First-principles data

According to HSE06@PBE, WO3 (P-421m) has a theoretical smallest direct gap of 2.729 eV. In experiments on WO3 (P21/c), the smallest direct gap is 3.5 eV (direct optical gap, photoelectrochemical).

According to DFT-PBEsol, tetragonal MgSn4S2Te3 (I4/mmm, #139) has a lowest optical phonon at the zone centre (negative if imaginary) of -88.36 cm⁻¹.

At the HSE06+D3(BJ) level, triclinic C20H10N4S2 (P-1, #2) shows a theoretical smallest direct gap of 1.373 eV and a hole mass (harmonic mean over directions) of 4.969 m_e.

According to DD-RSH-CAM, rhombohedral sodium cadmium arsenide Na4CdAs2 (R-3m, #166) (biaxially strained by +2.4% in the (0001) plane) has a theoretical smallest direct gap of 1.535 eV.

At the MS-B86bl level, hexagonal Mn-Ru compound Mn5Ru (P-62m, #189) shows a volume of 10.9 Å³/atom.

According to DFT (LDA), monoclinic sodium tantalum fluoride Na3TaF8 (C2/c, #15) (biaxially strained by -1% in the (100) plane) has a theoretical band gap of 4.85 eV.

At the DFT-r2SCAN level, monoclinic Ag-Cu compound Ag5Cu3 (P2/m, #10) (biaxially strained by -0.8% in the (001) plane) shows a theoretical band gap of 0.00 eV.

According to WC, hexagonal Ti (P6/mmm, #191) (+1% [0001] uniaxial strain, lateral dimensions fixed) (remark: doubtful: the average over energy may be far from the value at the Fermi level itself, and can even change the other way) has a density of states within about 0.2 eV of the Fermi level of 1.024 states/eV per atom.

According to DFT-PBEsol, orthorhombic Tl2PdF3Br (Amm2, #38) has a lowest optical phonon at the zone centre (negative if imaginary) of 25.12 cm⁻¹.

According to DFT-r2SCAN, trigonal Mg3S2Te (P-3m1, #164) has a volume of 20.3 Å³/atom.

According to RPA@r2SCAN, rhombohedral KCN (R3m, #160) has a formation energy of -0.40 eV/atom. Experimentally, KCN (Fm-3m) has a formation enthalpy of -112.5 kJ/mol (298 K).

At the DFT-HSE06 level, triclinic RbPH (P1, #1) shows a density of 2.223 g/cm³, a mean distance to the nearest neighbour of 1.917 Å, a lattice constant a of 5.313 Å, a lattice constant b of 6.317 Å, a lattice constant c of 6.259 Å and a mean distance from the Rb site to its first shell of neighbours of 3.383 Å.

At the DFT-PBEsol level, trirutile Cr2TeO6 ((100)-layered antiferromagnetic order) shows a magnetic moment of 0.00 μB/atom.

According to DFT (LDA), monoclinic Co-Ru-Sn compound CoRu5Sn6 (C2/m, #12) (biaxially strained by -1.2% in the (001) plane) has a density of states within about 0.4 eV of the Fermi level of 1.106 states/eV per atom, a spin polarisation near the Fermi level of -16.67 % and a largest spin moment on one atom of 0.952 μB.

According to DFT-PBEsol, MgCdHg2Te4 (Pmm2) (remark: doubtful: the gap is so narrow that the bands may be inverted) has an electron effective mass of 0.03 m_e.

At the HISS level, C16H24Cl2N2O4 (P-1) (-2% biaxial strain in the (001) plane) shows a theoretical band gap of 2.96 eV.

According to DFT (LDA), PuSe2 (P4/nmm) (+1.5% biaxial strain in the (001) plane) has a magnetic moment of 1.64 μB/atom.

At the DFT-PBEsol level, hexagonal cobalt platinum silicide CoPtSi (P6_3/mmc, #194) shows a volume of 12.2 Å³/atom.

According to r2SCAN+D4, monoclinic C4H3BrN2 (P2_1/c, #14) (P = 3 GPa) has an electron effective mass of 2.99 m_e.

According to DFT-HSE06, rhombohedral Zr-V-Al compound Zr2VAl3 (R-3m, #166) (ferromagnetic configuration) has a density of states within about 0.4 eV of the Fermi level of 0.477 states/eV per atom, a spin polarisation near the Fermi level of 3.92 % and a largest spin moment on one atom of 1.867 μB.

At the WC level, tetragonal Zn-Ga compound ZnGa3 (P4/mmm, #123) (+0.5% [110] uniaxial strain) shows a theoretical band gap of 0.00 eV.

According to PET-MAD-S 1.6 (machine-learned potential), ZrAgZn (P-62m) has an elastic constant C44 of 44.35 GPa, a Poisson's ratio (Hill average) of 0.360, a longitudinal speed of sound in a polycrystal of 4.383 km/s, a transverse speed of sound in a polycrystal of 2.050 km/s and an elastic Debye temperature of 261.1 K.

At the PET-MAD-S 1.6 (machine-learned potential) level, tetragonal Mo-Ir-Al compound MoIr3Al2 (P4/mmm, #123) shows an elastic constant C44 of 165.8 GPa, a Poisson's ratio (Hill average) of 0.254, a longitudinal speed of sound in a polycrystal of 5.268 km/s, a transverse speed of sound in a polycrystal of 3.026 km/s and an elastic Debye temperature of 415.5 K.

At the DFT-PBEsol level, CsKOsO4 (I-4) (on the lattice of CsRbOsO4) shows a bulk modulus of 13 GPa.

According to DFT-PBEsol, hexagonal titanium ruthenium arsenide TiRuAs (P-62m, #189) has a density of 8.443 g/cm³, a mean distance to the nearest neighbour of 2.517 Å, a lattice constant a of 6.378 Å, a lattice constant c of 3.749 Å and a mean distance from the Ru site to its 12 nearest neighbours of 2.741 Å.

According to DFT (LDA), Rb4Te3Se (Pm) (+1.5% biaxial strain in the (001) plane) has a theoretical smallest direct gap of 0.858 eV.

According to DFT-r2SCAN, tetragonal calcium zinc oxide Ca4ZnO5 (I4, #79) (biaxially strained by +1.5% in the (001) plane) has a theoretical smallest direct gap of 3.646 eV.

According to MS-B86bl, Ag4Cd5Al (P4/mmm) has a theoretical band gap of 0.00 eV.

At the SCAN level, rhombohedral InGa3BAs5 (R3m, #160) (P = 8 GPa) shows a density of states within about 0.2 eV of the Fermi level of 0.025 states/eV per atom.

According to DFT-r2SCAN, monoclinic Co-Au compound CoAu5 (C2/m, #12) has a formation energy of 0.09 eV/atom.

At the PBE0 level, monoclinic lead tin selenide Pb3SnSe4 (C2/m, #12) (P = 2 GPa) shows a theoretical smallest direct gap of 0.798 eV.

At the DFT (LDA) level, moncheite (PtTe2) (biaxially strained by +2% in the (0001) plane) shows a density of states within about 0.2 eV of the Fermi level of 0.428 states/eV per atom, a mean Fermi velocity of 5.400 10⁵ m/s, an energy relative to the unstrained cell of 10.04 meV/atom and a mean in-plane stress, positive in tension of 3.334 GPa.